Calculated properties

compound & space group & system & theory & remark & result \\
\hline
single-silanol-terminated (101) surface of α-cristobalite SiO2 with a hydroxyl density of 4.9 nm⁻² & - & etch step (*O)3Si(NH2) + H2O(g) → (*O)2Si(NH2)(OH) + *OH (H2O breaking the Si-O back bond), computational cell spanning 1.63 nm² in the surface plane & r2SCAN+rVV10 & not checked against measurements & adsorption energy E_ads before reaction (negative = exothermic) -0.76 eV \\
wurtzite aluminium nitride & - & substitutional ruthenium impurity at the aluminum site, charge -2, spin 3/2, about C3v symmetry, nucleus: Al with 4 N at 1.87 to 1.91 Å, 5.26 Å from the atom with the most spin, mean of 6 alike & PBEsol on HSE06 geometries & the isotropic part lacks core polarization & ²⁷Al isotropic hyperfine coupling constant 2.21 MHz; axial part b of the aluminum-27 hyperfine interaction (A∥ = A_iso + 2b) 0.22 MHz \\
orthorhombic zirconium disilicide & Cmcm & copper diffusion by exchange with a vacancy, on Zr's site, paired with a Zr vacancy, axes c < a < b, rich limits from the pure elements or spontaneous vacancy formation, competing phases ignored & optB86b-vdW on r2SCAN geometries & the same calculation in r2SCAN missed its lab check; diffusion in real samples may be far faster & activation energy of diffusion with equilibrium vacancies, Zr-rich 6.68 eV; activation energy of diffusion with equilibrium vacancies, Si-rich 4.67 eV \\
Si(100)-(2×1), with one H on each dimer atom & - & F atom (bonded to Si of the surface; one of 3 alike) of reacted ClF3 (split into Cl (on Si) and 3 × F (on Si)), coverage 0.85 per nm² & r2SCAN ΔSCF on r2SCAN+rVV10 geometries & not checked against measurements; other products may be lower & core-level F 1s binding-energy shift relative to F bonded to Cl in gaseous ClF3, a mean over 3 such atoms -2.44 eV; initial-state contribution to the F 1s core-level shift relative to F bonded to Cl in gaseous ClF3, a mean over 3 such atoms -1.27 eV; final-state effect on the F 1s BE shift, referenced to F bonded to Cl in the gas-phase ClF3 molecule (average of 3 such atoms) -1.17 eV \\
Ga2O3 in the amorphous phase & - & O atom (bonded to 3 Ga at 1.85 to 1.92 Å) (the higher in coupling of 2 such), pristine structure from quench run 6 & LAK on r2SCAN geometries & such values missed their lab check; a learned potential made the glass & C_Q(¹⁷O) 6.04 MHz \\
diamond-structure Si (Fd-3m) in which Zn replaces 0.781% of the atoms (N_Zn = 3.9×10²⁰ cm⁻³) & - & non-SOC calculation, ordered array of neutral impurities, host at its undoped r2SCAN lattice constants & TASK on r2SCAN geometries & not checked against measurements; its carriers are neither clearly free nor bound; the valence band edge is ill-defined & energy of the lowest minority-spin VBM-derived level relative to the undoped VBM -0.319 eV; minority-spin spectral weight of the lowest VBM sublevel 32 %; doping-induced shift of the second-lowest level of the split valence band edge (minority spin) 0.260 eV; spectral weight of the next-to-lowest minority-spin level formed by the splitting of the top of the valence band 67 % \\
bare (110)-oriented NiAl surface & - & ordered monolayer of the sulfonic acid C8H18O3S (R-SO3H → RSO3* + ½ H2, R = octyl), 1-molecule cell, 4.33 molecules/nm² & r2SCAN+rVV10 on rev-vdW-DF2 geometries & this kind of calculation missed its lab check; such changes were mostly too negative & overlayer-induced change in work function ΔW -1.52 eV \\
hexagonal carborundum & P63mc & Si-site Mo at the Si-core 30° partial (Shockley type, basal plane), 4H polytype, Burgers vector 1/3⟨1-100⟩, line along ⟨11-20⟩, glide plane (0001), core structure: glide set, with its core atoms paired along the line, one defect per 12.3 Å of line & r²SCAN & - & nearest-neighbor distance of Mo at the dislocation core, charge state 0 2.03 Å; net atomic charge of Mo at the dislocation core from Löwdin population analysis, charge state 0 0.99 e; Hirshfeld magnetic moment of Mo at the dislocation core in charge state 0 1.45 μ_B; distance of the lowest-energy site from the dislocation core centre, charge state 0 2.8 Å; percentage excess in Voronoi volume, in the pristine core, at its preferred site in charge state 0 3.8 % \\
charge-compensated Ba-doped tetragonal Hf0.25Zr0.75O2 (P42/nmc) with Ba on 3.12% of cation sites and vacancies on 1.56% of O sites & - & fully relaxed Zr24Hf7BaO63 supercell, one special quasi-random structure & r2SCAN+rVV10 & not checked against measurements; the tetragonal cell is distorted, and is tetragonal only on average & direction-averaged optical permittivity 4.99 \\
hexagonal tantalum(III) nitride & P-6m2 & (10-10) cleavage through a layer of substitutional Mo on Ta sites, WC-type lattice, Mo density 2.95 nm⁻² or 1 in 4 primitive plane cells, charge-neutral cell, cut between atomic layers 1.70 Å apart, exposing N on one side and Ta on the other & r²SCAN & r2SCAN probably overstates the clean faces' magnetism & largest magnetic moment on any atom after rigid separation by 0.65 Å 0.55 μ_B; largest magnetic moment on any atom after rigid separation by 0.9 Å 0.77 μ_B; largest magnetic moment on any atom after rigid separation by 1.4 Å 0.63 μ_B; largest magnetic moment on any atom after rigid separation by 2.2 Å 0.88 μ_B; largest local moment μ_max in the unrelaxed, widely separated halves 0.76 μ_B \\
bare NiSi(010), in the setting Pnma, whose b is the shortest axis & - & N atom (bonded to 2 H and C, and to Si of the surface) of intact adsorbed MeNH2, coverage 0.89 per nm² & r2SCAN ΔSCF on r2SCAN+rVV10 geometries & not checked against measurements; the thin slab distorts; the surface is metastable, as it has a lower form & core-level N 1s binding-energy shift (relative to N bonded to 2 H and C in gaseous MeNH2, after adding the adsorbate-free surface's work function) 0.68 eV; initial-state part of the N 1s shift (relative to N bonded to 2 H and C in gaseous MeNH2, after adding the adsorbate-free surface's work function) 3.94 eV; final-state (screening) part of the N 1s shift (relative to N bonded to 2 H and C in gaseous MeNH2, after adding the adsorbate-free surface's work function) -3.26 eV \\
the gas-phase protolysis SiF2I2 + HI → SiFI3 + HF & - & - & ωB97X-D3(BJ) & - & length of the newly formed Si–I bond in the first product 2.39 Å; MBO(Si–I) for the new bond in the first product 1.23; charge on Si in the first product from Hirshfeld population analysis 0.27 e; interatomic distance R(H-F) of the newly created bond in the second product 0.93 Å; Mayer's bond order for the new hydrogen-fluorine bond in the second-listed product 0.97 \\